Compound	Symmetry	Functional	Result
hafnium niobium boride (HfNbB3)	Cmcm	r2SCAN	γ (most stable face and termination, B-rich limit) 3.44 J m-2; work function Φ for the most stable facet and termination at the B-rich limit 3.97 eV
Rh3BSb	P-1	r2SCAN	γ (most stable face and termination, B-rich limit) 0.65 J m-2; WF of the energetically favored termination of the easiest-to-form face at the B-rich end of the chemical potential range 4.57 eV